Within HSEsol, the (112̄0) face of indium cadmium titanium chloride (InCdTiCl₆) (P312, trigonal) (d_slab = 13.2 Å) is found to have an ionization potential (IP) of 6.6 eV.
The (010) surface of CuAlSeTe (Cc) (8.2 Å film) was studied in HISS, where its ionization potential (IP) equals 6.1 eV.